First-principles data

r2SCAN+rVV10 on rev-vdW-DF2 geometries run on Cu(100) (clean surface), ordered monolayer of the thiol C12H26S (R-SH → RS* + ½ H2, R = dodecyl), coverage 3.94 molecules nm⁻², 1 per surface cell (remark: this kind of calculation missed its lab check; without the metal adatoms that real thiolates bind; such changes were mostly too negative) finished: change in work function on coating = -1.54 eV
PBEsol run on manganese atom replacing rhodium at the Σ3 [1-10](111) symmetric tilt grain boundary in RhAl of CsCl type, 0.61 nm² per solute atom (remark: not checked against measurements; the fracture surfaces are metastable) finished: Rice-Wang change in the work of separation per solute atom (negative if embrittling) (solute at its most stable site on either fracture surface) = -1.03 eV
r2SCAN run on amorphous Ga-Zn-O with Ga:Zn = 1:1, O vacancy (charge +1; the missing O was bonded to 1 Ga and 3 Zn; nearest metals Zn at 1.9 Å, Zn at 1.9 Å, Ga at 2.0 Å, Zn at 2.1 Å and Zn at 3.7 Å) (remark: not checked against measurements; a learned potential made the glass; this form is never the stable one in HSE06) finished: standard deviation of the whole ESR pattern from In, Ga and H hyperfine splittings = 7.5 mT, standard deviation of the whole ESR pattern from In, Ga and H hyperfine splittings (without the nucleus that adds most) = 4.7 mT, participation ratio of the spin (as a share of a cell of about 160 atoms) = 0.087
HSE06 run on ferroelectric lithium tantalate in R3c, #161, tin-for-tantalum substitution finished: distance from the Sn atom to its nearest neighbour, O (charge +3) = 1.92 Å, displacement of the Sn atom from the lattice site (charge +3) = 0.31 Å, distance from the Sn atom to its nearest neighbour, O (charge -1) = 2.01 Å, displacement of the Sn atom from the lattice site (charge -1) = 0.04 Å